DFT results

Crystal & Space group & Case & Method & Remark & Result \\
\hline
borophosphosilicate glass (Si28B6P4O75, B:P:Si = 3:2:14) & - & reaction P=O + H2O → P(OH)-OH of one molecule with one P=O bond, at one 1.46 Å bond picked for a low product, with the attacked P bonded to 4 O, and the double bond's O to 1 P & r²SCAN+rVV10 & the glass is a bond-switching model & computed Γ-point band gap of the cell before the molecule is introduced 5.77 eV; computed cell bandgap at the Γ point with the molecule adjacent, prior to reaction 5.58 eV; computed electronic gap of the cell at k = 0 in the transition state (TS) 5.45 eV; computed Eg (supercell, Γ, product state) 5.76 eV \\
rupture of the Si–O linkage of Si(OH)3-OSiH3 (a molecular model of SiO2) in water on attack by HO2⁻ (whose O–O linkage stays intact) & - & 3 further explicit waters, etchant at 1 mol/L, associative path & LC-ωPBE-D3(BJ)/SMD//B3LYP-D4 & this method missed its lab check & Gibbs free energy of activation ΔG‡ at 25 °C for the greatest climb from the reactants or any previously reached minimum 71.7 kJ/mol; log10(k_Eyring/s⁻¹) per bond at 25 °C with 1 mol/L etchant 0.2 \\
L21 ScCu2In & - & r2SCAN structure & LAK & - & ρλ at constant λ 14.0 ×10⁻¹⁶ Ω m² \\
monoclinic (P21/c) HfO2 with Si on 6.25% of the cation sites, with the dopants filling adjacent cation planes in turn, normal to the polar phase's c axis & - & stress-free, Hf30Si2O64 cell & r²SCAN & not checked against measurements & shortest pseudocubic lattice parameter 5.095 Å; bpc (apc ≤ bpc ≤ cpc) 5.115 Å; max(apc, bpc, cpc) 5.342 Å \\
rutile-type TiO2–HfO2 superlattice with (110) interfaces & - & 1 and 1 cation planes in turn, stress-free, space group Pm, the ideal rutile cell's axes a ≤ b, single domain at 0 K and fixed strain & LDA & the same calculation in r2SCAN+rVV10 missed its lab check; the cell is polar, so this may be a frozen ferroelectric's response; undoped rutile TiO2 comes out much too soft & avg. static dielectric constant κ 64.1; static dielectric constant perpendicular to the layers 44.8; εa(0) 37.8; static relative permittivity along the b axis 37.8; εc(0) 117 \\
Ti at the [1-10]-tilt Σ11 (113) symmetric grain boundary in fcc Cu & - & 1.18 solute atoms per nm² & r²SCAN & this method missed its lab check & E_seg at the most stable site (reference: most stable site in bulk Cu, negative = bound) -0.17 eV \\
La-substituted β-Ga2O3 (C2/m, La on Ga sites, La/(La+Ga) = 4.17 at.%, 1.6×10²¹ cm⁻³) & - & periodic array of neutral dopants, site beside 6 O, at the undoped r2SCAN lattice, site symmetry m, no spin-orbit coupling & r²SCAN & not checked against measurements & scattering potential of the dopant for conduction electrons (product of cell volume and r.m.s. matrix element, wave vector change 0.67 Å⁻¹, 1.21 eV from the band edge) 44 eV Å³ \\
2H-WSe2 & P63/mmc & Sb on W's site & DD-RSH-CAM & this method missed its lab check & (1−/0) defect level above the top of the valence band 0.55 eV; (1−/0) defect level below the bottom of the conduction band 0.96 eV \\
bcc Mo Σ5 (210)[001] symmetrical tilt grain boundary containing H & - & interstitial, 1.13 solute atoms per nm² & r²SCAN + Landauer transport & this method missed its lab check on pure metals' clean boundaries; may not be converged & ΔRA relative to the clean boundary 0.012 fΩ m²; ASR (area-specific resistance) 0.957 fΩ m²; mean probability of electron backscattering at the interface 53.7 %; Landauer conductance per unit cross-sectional area 0.5610 ×10¹⁵ S/m² \\
CH4 on θ = 0.5 ML O (threefold hollows, 2×1) on W(110) & - & coverage 0.88 per nm², intact & r²SCAN+rVV10 & - & deformation energy of the substrate 0.00 eV; adsorbate deformation energy 0.00 eV; adsorbate-surface interaction energy E_int at the adsorbed geometry -0.20 eV; adsorption energy contribution from nonlocal vdW correlation -0.13 eV; ΔZPE_ads 0.02 eV; maximum harmonic frequency of the adsorbate 3135 1/cm \\
silicon (100) surface, 2×1 dimer reconstruction, with one chlorine atom on each dimer atom & - & full inhibitor layer of aniline (bound by aniline + Cl* → C6H6N* + HCl), 1.18 nm² cell, 3.4 molecules per nm² & r²SCAN+rVV10 & this layer may not form & largest pinhole diameter after desorption of the least strongly bound molecule 4.1 Å; fraction of surface area covered by the molecules' vdW spheres 0.78; diameter of the largest pinhole in the layer 2.1 Å; mean molecular height above the surface, measured to the topmost atom 4.4 Å \\
reaction TiCp2* → Ti(Cp)* + (Cp)* on Si-terminated C54-TiSi2(111) & - & - & harmonic transition-state theory on optB88-vdW//rev-vdW-DF2 & the same calculation in rev-vdW-DF2 missed its lab check on barriers; DFT didn't follow the whole path & decadic logarithm of the forward rate coefficient in s⁻¹ at 200 °C 3.8; decadic logarithm of the forward rate coefficient in s⁻¹ at 300 °C 5.3; decadic logarithm of the forward rate coefficient in s⁻¹ at 400 °C 6.4 \\
α-aluminium oxide & - & substitutional Bi on the Al site, charge +2, atom: Al with 6 O at 1.81 to 2.08 Å, 2.9 Å from the defect & PBEsol ΔSCF on r²SCAN geometries & such values missed their lab check, which had only other elements & EB(Al 2p) − EB(Al 2p, perfect crystal) 1.06 eV \\
gas-phase dissociative electron attachment e⁻ + SiF(OEt) → SiF + OEt⁻ & - & - & ωB97M-V//ωB97X-D3(BJ) & not checked against measurements & minimum energy thermochemically required for the reaction at 0 K 3.43 eV \\
α-quartz silicon dioxide & P3221 & complex of interstitial F and substitutional C on the O site, charge 0, spin 1/2, about C1 symmetry, nucleus: O with 2 Si at 1.61 Å, 2.86 Å from the atom with the most spin & HSE06 & - & isotropic ¹⁷O HFCC -3.29 MHz; oxygen-17 anisotropic hyperfine constant b, defined by A∥ = a + 2b -3.26 MHz; ¹⁷O quadrupolar coupling constant CQ -5.05 MHz; quadrupolar asymmetry parameter ηQ 0.28; atomic spin population (Voronoi partitioning) 0.018 electrons; atomic p spin population ρp (PAW sphere) 0.014 electrons \\
a-Si3N4 surface at coverages of 4.3 nm⁻² for NH2 and 4.3 nm⁻² for NH & - & C atom (bonded to 2 H, C and Ga; one of 3 alike) of intact adsorbed GaEt3, coverage 0.86 per nm² & PBEsol ΔSCF on r²SCAN+rVV10 geometries & its lab check passed, but had no case like this; one small patch, and a learned potential made the glass; the surface is metastable, as it has a lower form & C 1s core ionization energy (relative to the vacuum level of the surface with no adsorbate, calibrated using one experimental peak) 287.42 eV \\
the gas-phase dissociative ionization e⁻ + BH2(NMe2) → BH(NMe2) + H⁺ + 2 e⁻ & - & - & CCSD(T)//ωB97X-D3(BJ) & not checked against measurements & minimum energy thermochemically required for the reaction at 0 K 18.13 eV \\
the gas-phase dissociation Hf(NMe2)2(OiPr)⁻ → Hf(NMe2)2⁻ + OiPr & - & - & ωB97M-V//ωB97X-D3(BJ) & not checked against measurements & ΔE of dissociation at 0 K 5.23 eV \\
gas-phase dissociative ionization e⁻ + ZnMe(OMe) → ZnMe + OCH3⁺ (rearranged) + 2 e⁻ & - & - & PBE0-D3(BJ)//ωB97X-D3(BJ) & not checked against measurements & minimum energy thermochemically required for the reaction at 0 K 10.86 eV \\
non-crystalline InGaZnO4 & - & In atom (bonded to 5 O and 1 H; to 6 O without the defect; 2.15 Å from the defect) at an O vacancy holding one H (charge -1; as H on metal; the missing O was bonded to 3 In and 1 Zn; nearest metals Zn at 1.7 Å, In at 2.0 Å, In at 2.3 Å, In at 2.3 Å and Zn at 3.0 Å) & LAK on r²SCAN geometries & such values missed their lab check, which had only other elements; a learned potential made the glass; it may ionize in a larger cell; metals trap two of the electrons, and in HSE06 such forms are almost never as stable as charge +1 & ¹¹⁵In C_Q 219 MHz \\
h-BN & P63/mmc & Bi on B's site, in the growth that favours it most, with chemical potentials relative to the elements of 0 eV for Bi and -1.77 eV for B & r²SCAN+rVV10 with HSE06 band edges & not converged with the cell's size; not checked against measurements & E_f(q = +1, EF = E_VBM) 5.29 eV; E_f(q = 0, EF = E_VBM) 5.76 eV; E_f(q = -1, EF = E_VBM) 10.54 eV; E_f(q = -2, EF = E_VBM) 15.27 eV; defect formation energy E^f for a mid-gap Fermi level 5.76 eV \\
cubic nickel monoaluminide (NiAl) & Pm-3m & suspended (110)-oriented film, 1.21 nm in thickness,, 6 atomic layers, with 8.6 Cl atoms/nm² adsorbed in an ordered layer on the top face, 300 K, current along [1-10] & RPBE on rescaled r²SCAN geometries & not checked against measurements; the adsorbed atoms are so close that they probably repel and overlap & ballistic electrical conductance per unit transverse length 10.8 G₀/nm; ballistic conductance normalised to cross-sectional area 0.676 ×10¹⁵ S/m²; ballistic conductance per unit area relative to bulk 0.678; (σ/τ)/(σ/τ)_bulk at equal constant τ 0.488; ballistic conductance normalised by that of the bare film for the same transport direction 0.776 \\
two-atom system of uncharged Mg and Lu in free space & - & lowest electronic state found, relative to the separate atoms & scalar-relativistic CCSD(T) & not checked against measurements & pair interaction energy at an interatomic distance of 0.25 Å 8130.0 eV; pair interaction energy at an interatomic distance of 0.3 Å 5180.2 eV; pair interaction energy at an interatomic distance of 0.35 Å 3428.1 eV; pair interaction energy at an interatomic distance of 0.4 Å 2367.5 eV; pair interaction energy at an interatomic distance of 0.45 Å 1689.5 eV; pair interaction energy at an interatomic distance of 0.5 Å 1228.7 eV \\
GaP & F-43m & interstitial H at the intrinsic stacking fault on (111), charge +1, relative to its lowest site in the bulk on the polar fault's lower-energy side & PBEsol on rescaled r²SCAN geometries (VASP) & not checked against measurements; uncertain by about 0.005 eV from the potential step across the fault & relative energy of the site coordinated by 1 P, 1.7 Å from the fault centre towards the cation-terminated face -0.056 eV \\